Simulation summary

compound; case; functional; remark; E_des of the etch product [eV]
alpha-AlF3 (01-12) slab with one surplus AlF3 formula unit on the surface; reaction Al(en)* + 3 F* → AlF3(en)(g) (en = ethylenediamine) at the added Al atom (originally bonded to 5 F), surface area of 1.92 nm² per cell; ωB97M-V//r2SCAN+rVV10; not checked against measurements; 4.18
β-ZrF4(100); reaction Zr(tfac)2* + 2 F* → Zr vacancy + ZrF2(tfac)2(g) (tfac = trifluoroacetylacetonate) at a top Zr atom (originally bonded to 6 F), 1.54 nm² cell; HSE06-D3(BJ)//r2SCAN+rVV10; "not checked against measurements; a state may be metastable; crowded by its periodic images"; 3.61
fluorinated monoclinic HfO2(-111) surface at a F coverage of 18.3 nm⁻²; "reaction Hf(HCOO)2* + 2 F* → Hf vacancy + HfF2(HCOO)2(g) at a top Hf atom (originally bonded to 6 F; already out on the surface, 6.3 Å from its lattice site), 1.31 nm² cell of a rebuilt version of the surface"; ωB97M-V//r2SCAN+rVV10; "not checked against measurements; includes a rearrangement of the surface; the surface has many rebuilt forms, and lower ones may exist; the surface is metastable, as it has a lower form"; 3.78
fluorinated (110)-oriented rutile SnO2 with a surface fluorine concentration of 9.3 atoms nm⁻²; reaction Sn(CH3)3* + F* → Sn vacancy + SnF(CH3)3(g) at a top Sn atom (originally bonded to 5 O and 1 F), surface area of 1.29 nm² per cell; RPBE//r2SCAN+rVV10; "not checked against measurements; a state may be metastable; sensitive to the slab's thickness"; 0.97